Simulation summary

At the r2SCAN+D3(BJ) level, Bi incorporated on the Se sublattice in a sheet of MgPSe3 (on 1 of 24 sublattice sites) shows a net spin moment of the cell of 1 μB and a largest spin moment on one atom of 0.269 μB.

At the DFT (PBEsol) level, the (101) surface of NiCu4 (I4/mmm) (7.4 Å film) shows a surface energy of 2.1 J/m².

At the DFT-LDA level, Pb incorporated on the Li sublattice (6-fold site) in Li2MgCoF6 (lithium magnesium cobalt fluoride) (No. 146) (on 1 of 8 sublattice sites) shows a calculated widest gap near the Fermi level of 1.000 eV and a calculated gap between filled and empty levels of 0.000 eV.

At the HSE06 hybrid DFT level, a (100) film of TlInSe (about 11 Å thick (on the ordered crystal's own axes), with K for the outermost Tl) shows an ionization energy of 2.4 eV.

According to r2SCAN meta-GGA, Li9MgCo2O3 (lithium magnesium cobalt oxide) (No. 164) has a largest spin moment on one atom of 1.964 μB.

At the r2SCAN meta-GGA level, Y8As4P3S (R-3m) shows a density of states within about 0.4 eV of the Fermi level of 0.162 states/eV per atom.

According to DFT (PBEsol), Pb incorporated on the Si sublattice in Nb3Si2 (niobium silicide) (No. 127) (on 1 of 12 sublattice sites) has a substitution energy of 3.5 eV.

At the DFT (PBEsol) level, the V-Fe-Al compound VFe4Al3 (No. 123) shows a density of states within about 0.4 eV of the Fermi level of 0.823 states/eV per atom, a spin polarisation near the Fermi level of -42.28 % and a largest spin moment on one atom of 0.729 μB.